First-principles data

According to r²SCAN+U+rVV10, O1-NiO2 in P-3m1 has a √⟨u_c²⟩ of Ni at 298 K of 0.088 Å, an rms displacement of Ni perpendicular to c at 298 K of 0.050 Å, a √⟨u_c²⟩ of O at 298 K of 0.093 Å and an rms displacement of O perpendicular to c at 298 K of 0.066 Å.

At the r²SCAN with spin–orbit coupling level, La4Te3S4 in C2/m shows a thermoelectric power of the undoped crystal along its second-best conducting axis at 900 K of 217 μV K⁻¹ and an intrinsic S at T = 900 K along the principal axis with the smallest σ of 22 μV K⁻¹.

At the r²SCAN+rVV10 level, Ga4CdSb4Se in R3m shows a one-dimensional rms displacement of Cd atoms at 298 K of 0.137 Å, a one-dimensional rms displacement of Ga atoms at 298 K of 0.113 Å, a one-dimensional rms displacement of Sb atoms at 298 K of 0.106 Å and a one-dimensional rms displacement of Se atoms at 298 K of 0.117 Å.

According to DFT-r2SCAN, AuSr4N in I4_1/a has an Au quadrupolar coupling constant CQ (absolute value) of 114 MHz and a highest Au NQR frequency of 56.9 MHz.

According to r²SCAN+rVV10, hexagonal CaAgP (10-10) with a tetragonal LaOBr (001) overlayer has an ideal work of separation of 0.52 J/m2, a shortest interatomic distance across the interface of 2.82 Å and an interfacial dipole shift of 0.16 eV.

At the r²SCAN with spin–orbit coupling level, AlRu3Y2 in P6_3/mmc shows a mL(Ru) with spins along the c direction of 0.054 Bohr magnetons, a mL(Al) with spins along the c direction of -0.001 Bohr magnetons, an yttrium orbital moment m_orb for S ∥ a of -0.011 Bohr magnetons, a ruthenium orbital moment m_orb for S ∥ a of 0.052 Bohr magnetons and an aluminum orbital moment m_orb for S ∥ a of -0.004 Bohr magnetons.

According to r²SCAN with HSE06 band edges, W on Mg's site in Ca2MgWO6 in P21/c (in the growth that favours it most) has a charge-state +3 formation energy (EF at the VB maximum) of -10.01 eV, a charge-state +2 formation energy (EF at the VB maximum) of -6.20 eV, a charge-state +1 formation energy (EF at the VB maximum) of -2.30 eV, a charge-state 0 formation energy (EF at the VB maximum) of 2.13 eV, a charge-state -1 formation energy (EF at the VB maximum) of 6.74 eV and a charge-state -2 formation energy (EF at the VB maximum) of 11.48 eV.

According to DFT-r2SCAN, the 197Au Mössbauer effect in Ti5AuN4 in R-3m has a quadrupole splitting (QS) at the Au site of -2.69 mm/s, an EFG Vzz (Au) of -25.3 ×10²¹ V/m² and an asymmetry parameter of the electric field gradient at Au of 0.00.

According to r²SCAN+rVV10, AlIn2AsSe3 in Cm has a one-dimensional rms displacement of In atoms at 298 K of 0.119 Å, a one-dimensional rms displacement of Al atoms at 298 K of 0.109 Å, a one-dimensional rms displacement of As atoms at 298 K of 0.103 Å and a one-dimensional rms displacement of Se atoms at 298 K of 0.122 Å.

According to r²SCAN+rVV10, Zn2HgMgSe4 in I-42m has an EFG Vzz (Hg) of -4.49 ×10²¹ V/m² and an asymmetry parameter of the electric field gradient at Hg of 0.00.

At the r²SCAN with spin–orbit coupling level, C18H12F4MnN2O6 in P-1 shows a magnetocrystalline anisotropy energy per unit volume of 0.0043 MJ/m³ and a magneto-crystalline anisotropy energy E_MCA of 0.011 meV per magnetic atom.

According to DFT-r2SCAN, the 193Ir Mössbauer effect in Al4IrCa in Pmma has a quadrupole splitting (QS) at the Ir site of -1.09 mm/s, an EFG Vzz (Ir) of -6.72 ×10²¹ V/m² and an asymmetry parameter of the electric field gradient at Ir of 0.58.

According to DFT-r2SCAN, Zn5Ir2RhMg2 in P4/mbm has an EFG Vzz (Ir) of -9.36 ×10²¹ V/m², an asymmetry parameter of the electric field gradient at Ir of 0.70, an Ir quadrupolar coupling constant CQ (absolute value) of 185 MHz and a highest Ir NQR frequency of 99.6 MHz.

According to DFT-r2SCAN, Al2La6C in Fm-3m has a net magnetization of 0.00 μB per atom.

According to r²SCAN with HSE06 band edges, Sb at the Ge position in alpha-PbO2-type GeO2 (in the growth limit that most favours this defect) (remark: further charges may be stable) has a formation energy with the Fermi level at midgap of -0.28 eV.

At the r²SCAN with spin–orbit coupling level, holes in AuAsTeO6 in P-31c (remark: The undoped crystal's own electrons and holes change the coefficient by 10 μV/K or more up to 10²¹ per cm³ at 300 K, up to 10²¹ at 600 K and up to 10²¹ at 900 K, and the second set's often at heavier doping and lower temperature too. Those values, of which some even have their sign reversed, hang on the overlap, and on giving electrons and holes the same relaxation time. r2SCAN can close a real gap) shows a S (600 K, doping 1e+18 cm⁻³) of 10 μV K⁻¹, a S (600 K, doping 1e+19 cm⁻³) of 11 μV K⁻¹ and a S (600 K, doping 1e+20 cm⁻³) of 18 μV K⁻¹.

At the r²SCAN+rVV10 level, Na2HgAuBr6 in P1 shows an Au quadrupolar coupling constant CQ (absolute value) of 104 MHz and a highest Au NQR frequency of 51.9 MHz.

According to r²SCAN with spin–orbit coupling, VNi2Rh5 in Fmm2 has a nickel orbital moment m_orb for S ∥ a of 0.050 Bohr magnetons.

According to r²SCAN+U shifted to the HSE06 gap, V2Ho5O12 in P-1 has an index of refraction n for 589 nm light of 1.52.

According to DFT-r2SCAN, MgZr2Nb in P4/mmm has a universal anisotropy index A^U of 1.4.

According to DFT-r2SCAN, Pu3HgK2O12 in P-1 has a theoretical E_gap of 1.18 eV.

According to DFT-r2SCAN, Zr0.51Cu0.49 glass (remark: a learned potential made the glass; the density missed its lab check) has an E-modulus of 63.295 GPa, a mean coordination by solid-angle shells of 12.090 and a mean bond length by solid-angle shells of 2.912 Å.

According to DFT-r2SCAN, IrPtAg in P4/nmm has an EFG Vzz (Ag) of -0.12 ×10²¹ V/m².

At the DFT-r2SCAN level, the 197Au Mössbauer effect in Au2La8C in C2/m shows a quadrupole splitting (QS) at the Au site of 2.41 mm/s, an EFG Vzz (Au) of 22.3 ×10²¹ V/m² and an asymmetry parameter of the electric field gradient at Au of 0.36.